DFT results

mBEEF predicts that NiCoSi2 (P21) (remark: doubtful: it includes the strain energy of another functional's geometry) has an energy of formation of -0.48 eV/atom. PET-OMAD-S (machine-learned potential) predicts that Cd2AsCl (I-42d, #122) has an energy of formation of -0.39 eV/atom. r2SCAN gives Sc4AsP2Te (Cmmm, #65) an energy of formation of -1.58 eV/atom. LDA predicts that AlAgYLa (P4mm, #99) (remark: doubtful: it includes the strain energy of another functional's geometry) has an energy of formation of -0.34 eV/atom. AM05 predicts that La2GaGe (Fm-3m) has an energy of formation of -0.59 eV/atom. RPA@r²SCAN gives SnSrBa (F-43m, #216) an energy of formation of -0.68 eV/atom. HSE06 predicts that Bi3Ir4SbP4 (P1, #1) has an energy of formation of -0.57 eV/atom. PET-MAD-S 1.6 (machine-learned potential) gives TlCs4F5 (I4, #79) an energy of formation of -2.68 eV/atom. LDA predicts that Ti2CSb (P63/mmc) has an energy of formation of -0.79 eV/atom. PBEsol+D3(BJ) predicts that CaCsBr2Cl (Cmmm, #65) has an energy of formation of -2.61 eV/atom. PBEsol gives Au2LaGeSi (I4mm, #107) an energy of formation of -0.69 eV/atom. HSE06 gives Mg2SnK2Te4 (C2/m, #12) an energy of formation of -0.94 eV/atom.